Computed values

Ti (space group P63/mmc), Ar migration by the interstitial mechanism, at the highest saddle for diffusion within the (001) plane, Ar next to 6 Ti, host Ti displaced off the lattice sites by r²SCAN => vibrational energy ħω of Ar in the fixed host (lower of two modes across the path) 12 meV, vibrational energy ħω of Ar in the fixed host (higher of two modes across the path) 45 meV
amorphous InGaZnO_x (In/Ga/Zn molar ratio 3/2/1), In atom (bonded to 7 O; to 6 O without the defect; 2.75 Å from the defect) at interstitial H (charge -1; as a hydroxyl; nearest metals Ga at 2.6 Å, Ga at 2.6 Å, In at 2.6 Å, Ga at 2.6 Å and In at 2.7 Å) by LAK on r2SCAN geometries (remark: such values missed their lab check, which had only other elements; a learned potential made the glass; it may ionize in a larger cell; metals trap two of the electrons, and in HSE06 such forms are almost never as stable as charge +1) => quadrupole coupling C_Q of ¹¹⁵In -150 MHz
the reaction Si3H8* → SiH3SiH2* + SiH3* on Co/Si-terminated CoSi(100) precovered with 2.6 acac per nm², 1.56 nm² cell, acac: acetylacetonate by harmonic transition-state theory on rev-vdW-DF2 (remark: this method missed its lab check on clean surfaces' barriers; an adsorbate has partly split; it may split as it lands) => log10 of the forward rate constant in s⁻¹ (200 °C) 1.9, log10 of the forward rate constant in s⁻¹ (300 °C) 3.8, log10 of the forward rate constant in s⁻¹ (400 °C) 5.1
Si(100)-(2×1):H,OH (one of each per dimer, OH at the same end of every dimer in a row), band of the bend of OH bonded to Si (one mode per cell) at the reacting site after the step O-H* + Hf(NEtMe)4 → O-Hf(NEtMe)3* + HNEtMe, supercell cross-section 1.2 nm² by r2SCAN+rVV10 (remark: the product may have lower forms) => share of the named motion in the band 64 %
bare a-Al₂O₃ surface, one impact of a neutral 25 eV Ar atom, perpendicular incidence, aimed at a spot 0.1 Å from the uppermost Al, trajectory missing an Al 0.5 Å below the top by 0.10 Å and an O at the top by 1.69 Å, substrate temperature 0 K by r²SCAN (remark: not checked against measurements; one trajectory, not a mean; a learned potential made the glass) => lasting energy change (of the relaxed slab and whatever left it, at rest, over the untouched slab and the free projectile) 0.46 eV
reaction MoO2(acac)2* → MoO(acac)2* + O* on Mo(110) precovered with 9.1 O per nm², 1.75 nm² cell, acac: acetylacetonate by RPBE//rev-vdW-DF2 (remark: the saddle is mainly another motion than the bond's breaking) => activation barrier from the adsorbed reactant 0.63 eV, energy of the transition state relative to the gas-phase reactant -0.69 eV
Ge(100)-(2×1), with one Cl on each dimer atom, O atom (in O4Ru; bonded to Ru) of reacted RuO4 (inserted into a surface bond), coverage 0.78 per nm² by r2SCAN ΔSCF on r2SCAN+rVV10 geometries (remark: not checked against measurements; other products may be lower; less sure, as electrons probably drifted into a level that the hole pulls down) => core-level O 1s binding-energy shift (relative to O bonded to Ru in gaseous RuO4) -2.80 eV, final-state (screening) part of the O 1s shift (relative to O bonded to Ru in gaseous RuO4) -2.77 eV
GaN(10-10), clean surface, band of the antisymmetric deformation of CH3 bonded to Si (6 modes per cell) at the reacting site after the step SiMe3(NMe2) → SiMe3* + NMe2*, supercell cross-section 1.0 nm² by r2SCAN+rVV10 (remark: not checked against measurements; the product may have lower forms) => infrared intensity (per cell, field normal to the surface) 7.2 km/mol